Calculated properties

CaAc₂TcO₆ [No. 14]
functional: r2SCAN
maximum sphere-projected spin moment: 1.71 Bohr magnetons
energy difference E_non-AM − E_AM between the most stable non-altermagnetic and altermagnetic orders: -0.4 meV per magnetic atom

K₂InTe₂ [No. 36]
functional: r²SCAN+rVV10
density of states at the Fermi level: 0.11 per eV per atom

C₁₃H₁₃OP [No. 7]
functional: r²SCAN+rVV10
cell volume per atom: 9.4 Å3/atom

ZrTiNi [No. 129]
functional: r2SCAN
⟨ε_2^inter⟩ (800–2500 nm): 31

strontium dicarbide (SrC₂) [No. 71]
functional: r2SCAN
electron effective mass: 0.69 m0

titanium trisulfide (TiS₃) [No. 63]
functional: r²SCAN+rVV10
electron effective mass along the c axis: 0.42 m0
electron effective mass along the a axis: 1.6 m0
electron effective mass along b: 2.6 m0

Ca₃ScPd₄ [No. 123]
functional: r2SCAN
plasma energy ħω_p: 4.57 eV
root mean square (RMS) electron velocity on the Fermi surface: 6.06 ×10⁵ m/s
product of electrical resistivity ρ and carrier mean free path λ: 16.0 ×10⁻¹⁶ Ω m²
ħω_p,min: 4.38 eV
maximum plasma energy ħω_p: 4.66 eV
product of bulk resistivity and mean free path (ρ_0λ) along the optimal axis: 14.9 ×10⁻¹⁶ Ω m²

CsPbGaTe3 [Cmcm]
functional: r²SCAN+rVV10
centre of gravity of the occupied Ga 4s states with respect to the top of the valence band: -6.82 eV
Ga 4p electron count per atom (filled states): 1.9
Te 5s electron count per atom (filled states): 1.7
centre of gravity of the occupied Te 5s states with respect to the top of the valence band: -10.71 eV
Te 5p electron count per atom (filled states): 4.5
centre of gravity of the occupied Te 5p states with respect to the top of the valence band: -2.04 eV

AlCrSe₃ [No. 62]
functional: r2SCAN
cell volume per atom: 23.9 Å3/atom

Cs₃Na₂CuAs₂ [No. 194]
functional: r²SCAN+rVV10
Cs 5p electron count per atom (filled states): 5.9
centre of gravity of the occupied Cs 5p states with respect to the top of the valence band: -9.63 eV
Cu 3d electron count per atom (filled states): 9.8
centre of gravity of the occupied Cu 3d states with respect to the top of the valence band: -2.04 eV
As 4s electron count per atom (filled states): 1.8
centre of gravity of the occupied As 4s states with respect to the top of the valence band: -9.27 eV

Ba2CaSn2 [C2/m]
functional: r2SCAN
interband contribution to ε_2 at 3 eV: 12
interband contribution to ε_2 at 5 eV: 4.9

YbC₆ [No. 194]
functional: r2SCAN
density of states at the Fermi level with spin-orbit coupling: 0.30 per eV per atom